Calculations on Mg4Zn3O7 (R3m) with SevenNet-0 (machine-learned potential) yield a G_Hill of 70.14 GPa, a Young's modulus E in the Hill approximation of 182.7 GPa, an elastic stiffness constant C11 of 265.0 GPa, an elastic stiffness constant C12 of 103.5 GPa, an elastic stiffness constant C13 of 92.76 GPa and an elastic stiffness constant C33 of 275.9 GPa.
With MACE-MPA-0 (machine-learned potential), we obtain for Al2ScGaN4 (Cm) a G_Hill of 119.2 GPa, a Young's modulus E in the Hill approximation of 302.5 GPa, a highest Γ-point phonon frequency of the simulation cell of 655.4 cm⁻¹, a Poisson's ratio (Hill) of 0.269, a longitudinal wave velocity of the polycrystalline aggregate of 8.815 km s⁻¹ and a polycrystalline transverse sound velocity of 4.955 km s⁻¹.
Calculations on Fe4Pt3Pd (Cmmm) with PET-OMat-S (machine-learned potential) yield a G_Hill of 85.20 GPa, a Young's modulus E in the Hill approximation of 221.4 GPa and a Poisson's ratio (Hill) of 0.299.
Calculations on Nb2W2S5Se3 (P3m1) with PBE+D3(BJ) yield a G_Hill of 33.82 GPa, a Young's modulus E in the Hill approximation of 85.10 GPa, an elastic stiffness constant C11 of 195.8 GPa, an elastic stiffness constant C12 of 53.73 GPa, an elastic stiffness constant C13 of 9.17 GPa and an elastic stiffness constant C33 of 71.88 GPa.
With MACE-MPA-0+D3(BJ) (machine-learned potential), we obtain for Bi2Sb2Se3Te3 (Pm) a G_Hill of 16.08 GPa, a Young's modulus E in the Hill approximation of 41.13 GPa and a Poisson's ratio (Hill) of 0.279.
With PET-OMat-S (machine-learned potential), we obtain for CoNiGeSi (Pmm2) (remark: doubtful: it relaxed to a cell whose proportions differ from the given one's by over 8%) a G_Hill of 42.88 GPa, a Young's modulus E in the Hill approximation of 118.3 GPa, a Poisson's ratio (Hill) of 0.380, a longitudinal wave velocity of the polycrystalline aggregate of 5.473 km s⁻¹, a polycrystalline transverse sound velocity of 2.409 km s⁻¹ and a Debye temperature from elastic constants of 351.1 K.
With SevenNet-l3i5 (machine-learned potential), we obtain for FePd (R-3m) a G_Hill of 36.99 GPa, a Young's modulus E in the Hill approximation of 104.1 GPa, an elastic stiffness constant C11 of 276.6 GPa, an elastic stiffness constant C12 of 172.1 GPa, an elastic stiffness constant C13 of 154.3 GPa and an elastic stiffness constant C33 of 198.1 GPa.
With PET-OMAD-S (machine-learned potential), we obtain for Na2CdSnTe4 (I-42m) a G_Hill of 8.60 GPa, a Young's modulus E in the Hill approximation of 22.90 GPa, an elastic stiffness constant C11 of 28.00 GPa, an elastic stiffness constant C12 of 22.63 GPa, an elastic stiffness constant C13 of 12.90 GPa and an elastic stiffness constant C33 of 51.53 GPa.
Calculations on elpasolite K2LiAlF6 (Fm-3m) with SevenNet-0 (machine-learned potential) yield a G_Hill of 25.37 GPa, a Young's modulus E in the Hill approximation of 65.04 GPa, an elastic stiffness constant C11 of 67.38 GPa, an elastic stiffness constant C12 of 40.87 GPa, an elastic stiffness constant C44 of 39.11 GPa and a Poisson's ratio (Hill) of 0.282.
Calculations on Sc2AlGaO6 (R3) with MACE-MPA-0+D3(BJ) (machine-learned potential) yield a G_Hill of 90.80 GPa, a Young's modulus E in the Hill approximation of 233.7 GPa, a highest Γ-point phonon frequency of the simulation cell of 676.8 cm⁻¹, an enthalpy of mixing ΔH_mix from the R3c end members ScAlO3 and ScGaO3 of 4.888 meV/atom, a Poisson's ratio (Hill) of 0.287 and a longitudinal wave velocity of the polycrystalline aggregate of 8.157 km s⁻¹.
Calculations on Al3Nb3N8 (Pm) with SevenNet-l3i5 (machine-learned potential) yield a G_Hill of 42.03 GPa, a Young's modulus E in the Hill approximation of 112.6 GPa, a highest Γ-point phonon frequency of the simulation cell of 877.7 cm⁻¹, a Poisson's ratio (Hill) of 0.340, a longitudinal wave velocity of the polycrystalline aggregate of 6.510 km s⁻¹ and a polycrystalline transverse sound velocity of 3.207 km s⁻¹.
With PBEsol, we obtain for Ga4SbAs3 (P-43m) a G_Hill of 38.41 GPa, a Young's modulus E in the Hill approximation of 95.81 GPa, an enthalpy of mixing ΔH_mix from the F-43m end members GaAs and GaSb of 25.28 meV/atom, a Poisson's ratio (Hill) of 0.247, a calculated Vickers hardness (empirical relation) of 5.800 GPa and a longitudinal wave velocity of the polycrystalline aggregate of 4.608 km s⁻¹.
With SevenNet-0 (machine-learned potential), we obtain for Hf2ZrCN (R3m) a G_Hill of 55.59 GPa, a Young's modulus E in the Hill approximation of 151.1 GPa, an elastic stiffness constant C11 of 292.4 GPa, an elastic stiffness constant C12 of 137.1 GPa, an elastic stiffness constant C13 of 126.4 GPa and an elastic stiffness constant C33 of 252.1 GPa.
Calculations on ScInAl6N8 (Cm) with PET-MAD-S 1.6 (machine-learned potential) yield a G_Hill of 92.58 GPa, a Young's modulus E in the Hill approximation of 236.7 GPa, a highest Γ-point phonon frequency of the simulation cell of 821.9 cm⁻¹ and an enthalpy of mixing ΔH_mix from the P3m1 end members InAl3N4 and ScAl3N4 of 0.735 meV/atom.
Calculations on SnGeSi14 (Amm2) with GFN1-xTB (tight binding) yield a G_Hill of 42.91 GPa, a Young's modulus E in the Hill approximation of 109.6 GPa, a highest Γ-point phonon frequency of the simulation cell of 464.8 cm⁻¹ and an enthalpy of mixing ΔH_mix from the I-42m end members GeSi7 and SnSi7 of -1.468 meV/atom.
Calculations on AlIn5N6 (P31m) with MACE-MPA-0 (machine-learned potential) yield a G_Hill of 58.66 GPa, a Young's modulus E in the Hill approximation of 151.9 GPa, an enthalpy of mixing ΔH_mix from the P63mc end members InN and AlN of 16.32 meV/atom, a Poisson's ratio (Hill) of 0.295, a calculated Vickers hardness (empirical relation) of 8.857 GPa and a longitudinal wave velocity of the polycrystalline aggregate of 5.657 km s⁻¹.
Calculations on SnGeS2Se2 (C2/m) with LDA yield a G_Hill of 22.82 GPa, a Young's modulus E in the Hill approximation of 57.39 GPa and a Poisson's ratio (Hill) of 0.258.
Calculations on spinel CdAl2S4 with PET-OMat-S (machine-learned potential) yield a G_Hill of 29.22 GPa, a Young's modulus E in the Hill approximation of 78.13 GPa, an elastic stiffness constant C11 of 98.71 GPa, an elastic stiffness constant C12 of 70.29 GPa, an elastic stiffness constant C44 of 47.16 GPa and a Poisson's ratio (Hill) of 0.337.
Calculations on Ga7As2P2Sb3 (P1) with PBE yield a G_Hill of 37.02 GPa, a Young's modulus E in the Hill approximation of 91.21 GPa, a highest Γ-point phonon frequency of the simulation cell of 333.1 cm⁻¹, an enthalpy of mixing ΔH_mix from the R3 end members Ga7As4Sb3 and Ga7P4Sb3 of 1.637 meV/atom, a Poisson's ratio (Hill) of 0.232 and a calculated Vickers hardness (empirical relation) of 5.590 GPa.
With GFN1-xTB (tight binding), we obtain for In7AlN8 (P-42m) a G_Hill of 32.74 GPa, a Young's modulus E in the Hill approximation of 86.27 GPa, an elastic stiffness constant C11 of 112.5 GPa, an elastic stiffness constant C12 of 61.70 GPa, an elastic stiffness constant C13 of 62.19 GPa and an elastic stiffness constant C33 of 112.0 GPa.
Calculations on TiNbSi4 (F222) with PET-MAD-S 1.6 (machine-learned potential) yield a G_Hill of 126.0 GPa and a Young's modulus E in the Hill approximation of 294.1 GPa.
Calculations on PbScAlSnO6 (R3) with SevenNet-0 (machine-learned potential) yield a G_Hill of 58.26 GPa, a Young's modulus E in the Hill approximation of 152.7 GPa, an elastic stiffness constant C11 of 247.2 GPa, an elastic stiffness constant C12 of 112.9 GPa, an elastic stiffness constant C13 of 76.24 GPa and an elastic stiffness constant C33 of 199.8 GPa.
Calculations on HfZrGe2O8 (I-4m2) with SevenNet-l3i5+D3(BJ) (machine-learned potential) yield a G_Hill of 84.74 GPa, a Young's modulus E in the Hill approximation of 223.4 GPa, an elastic stiffness constant C11 of 363.1 GPa, an elastic stiffness constant C12 of 78.05 GPa, an elastic stiffness constant C13 of 139.2 GPa and an elastic stiffness constant C33 of 430.4 GPa.
With PBEsol, we obtain for SnSiO4 (Pnc2) a G_Hill of 86.77 GPa, a Young's modulus E in the Hill approximation of 229.4 GPa, a highest Γ-point phonon frequency of the simulation cell of 802.3 cm⁻¹, a Poisson's ratio (Hill) of 0.322, a longitudinal wave velocity of the polycrystalline aggregate of 7.444 km s⁻¹ and a polycrystalline transverse sound velocity of 3.814 km s⁻¹.